Calculated properties

1. HfTaSe3Te (space group P3m1), neutral Ta_Hf, 24-atom cell, chemical potentials of the pure elements: LDA (remark: doubtful: it includes the strain energy of another functional's geometry) formation energy E_f 2.05 eV
2. ScIn2AlN4 (space group P2/m), neutral Sc_In (site 1 of 2), 32-atom cell, chemical potentials of the pure elements: LDA (remark: doubtful: it includes the strain energy of another functional's geometry) formation energy E_f -4.70 eV
3. KTi2F7 (space group Cmmm), neutral Ti_i, 30-atom cell, chemical potentials of the pure elements: PBEsol formation energy E_f 2.92 eV
4. TaCu2Zn3 (space group P4/mmm), neutral Zn-on-Ta antisite, 24-atom cell, from the pure elements: PBEsol formation energy E_f 0.54 eV
5. LiBaBi (space group P4/nmm), neutral Ba vacancy, 24-atom cell, from the pure elements: GAM (remark: doubtful) formation energy E_f 1.99 eV
6. LaAgAl4Ge2 (space group R-3m), neutral Ge_Al (4-fold site), 32-atom cell, chemical potentials of the pure elements: SevenNet-0 (machine-learned potential) formation energy E_f 0.34 eV
7. SrAg2Al3 (space group P6/mmm), neutral Xe_i, 36-atom cell, chemical potentials of the pure elements: r2SCAN formation energy E_f 6.09 eV
8. LaIr3Pt2 (space group P6/mmm), neutral Ir_Pt, 36-atom cell, chemical potentials of the pure elements: rev-vdW-DF2 (remark: doubtful: it includes the strain energy of another functional's geometry) formation energy E_f 0.68 eV
9. Sn5Ge6C (space group Cm), neutral Sn-on-Ge antisite (site 5 of 6), 36-atom cell, from the pure elements: MACE-MPA-0 (machine-learned potential) formation energy E_f 0.10 eV
10. Ga4Al2PAs5 (space group Pm), neutral Cu_i, 24-atom cell, chemical potentials of the pure elements: HSE06 (remark: doubtful: it includes the strain energy of another functional's geometry) formation energy E_f 2.25 eV
11. TaW2MoS8 (space group P1), neutral S_W (site 1 of 2), 24-atom cell, chemical potentials of the pure elements: optB88-vdW (remark: doubtful: it includes the strain energy of another functional's geometry) formation energy E_f 4.48 eV
12. MgZn4Se5 (space group I-4), neutral Vac_Se (next to 4 Zn), 30-atom cell, chemical potentials of the pure elements: r2SCAN+D3(BJ) formation energy E_f 4.09 eV
13. Nb4AlB (space group P4/mcc), neutral B_Al, 24-atom cell, chemical potentials of the pure elements: r2SCAN formation energy E_f 0.48 eV
14. MoPd6Zn (space group P4/mmm), neutral Zn_Pd (next to 4 Mo and 8 Pd), 32-atom cell, chemical potentials of the pure elements: r2SCAN+SOC (remark: doubtful: it includes the strain energy of another functional's geometry) formation energy E_f -0.16 eV
15. AgCuHgSnTe4 (space group I-4), neutral Vac_Hg, 32-atom cell, chemical potentials of the pure elements: HSE06 (remark: doubtful: it includes the strain energy of another functional's geometry) formation energy E_f 1.86 eV
16. NbAuAl (space group P63/mmc), neutral Vac_Au, 36-atom cell, chemical potentials of the pure elements: vdW-DF-C09 (remark: doubtful: it includes the strain energy of another functional's geometry) formation energy E_f 2.50 eV
17. Ca3Pt7Zn2 (space group C2/m), neutral Vac_Zn, 36-atom cell, chemical potentials of the pure elements: PET-OMAD-S (machine-learned potential) formation energy E_f 1.67 eV
18. PtNi4CuAl6 (space group P4mm), neutral Vac_Al (next to 6 Al, 2 Cu and 6 Ni), 24-atom cell, chemical potentials of the pure elements: MACE-MPA-0 (machine-learned potential) formation energy E_f 1.98 eV
19. MgZrTa2O8 (space group P2), neutral H_i, 24-atom cell, chemical potentials of the pure elements: HSE06 (remark: doubtful: it includes the strain energy of another functional's geometry) formation energy E_f 2.16 eV
20. CdZn7SeTe7 (space group P1), neutral Se interstitial, 32-atom cell, from the pure elements: LDA (remark: doubtful: it includes the strain energy of another functional's geometry) formation energy E_f 1.36 eV
21. WMoSe4 (space group R3m), neutral Se-on-Mo antisite, 24-atom cell, from the pure elements: PBEsol (remark: doubtful: it includes the strain energy of another functional's geometry) formation energy E_f 5.01 eV
22. Ba2CuO2F2 (space group I4/mmm), neutral Vac_Cu, 35-atom cell, chemical potentials of the pure elements: SevenNet-l3i5 (machine-learned potential) formation energy E_f 0.93 eV
23. TiPdTe4 (space group P-3m1), neutral Te_Pd, 24-atom cell, chemical potentials of the pure elements: LDA (remark: doubtful: it includes the strain energy of another functional's geometry) formation energy E_f 1.54 eV
24. Ni7Zn (space group Fm-3m), neutral O_i, 32-atom cell, Ni-rich growth conditions: PBEsol formation energy E_f 0.19 eV